Computed values

compound, case, method, remark, result
"rearranged form of bare monoclinic HfO2(001), after replacing 2.8 O per nm² by S", "reaction O(surface) + 1/2 S2(g) → S(surface) + 1/2 O2(g), 1.05 nm² cell", rev-vdW-DF2//r2SCAN+rVV10, not checked against measurements, "avg. reaction energy, zero to current coverage 1.45 eV"
GaN(0001) (initially 0.75 ML OH + 0.25 ML H2O filling the Ga top sites) with 2.9 Br atoms per nm² in place of OH, "reaction OH(surface) + 1/2 Br2(g) → Br(surface) + 1/2 O2(g) + 1/2 H2(g), A = 1.05 nm² per surface cell", rev-vdW-DF2//r2SCAN+rVV10, "not checked against measurements; a rebuilt layer, which a real surface needn't reach; the polar slab has an unscreened field; the starting surface has a lower form", "avg. reaction energy, zero to current coverage 1.39 eV"
initially bare wurtzite ZnO(10-10) after O → 2 Br substitution of 4.5 O per nm², "reaction O(surface) + 2 HBr(g) → 2 Br(surface) + H2O(g), A = 1.34 nm² per surface cell", HSE06//r2SCAN+rVV10, "not checked against measurements; a rebuilt layer, which a real surface needn't reach", "avg. reaction energy, zero to current coverage -2.28 eV; mean reaction energy between 3.0 nm⁻² and this coverage -1.84 eV"
"rearranged form of amorphous Al2O3 with OH, after replacing 0.9 OH per nm² by Br", "reaction OH(surface) + HBr(g) → Br(surface) + H2O(g), 1.11 nm² cell", RPBE//r2SCAN+rVV10, not checked against measurements; one patch of a glass that a learned potential made, "avg. reaction energy, zero to current coverage -0.25 eV"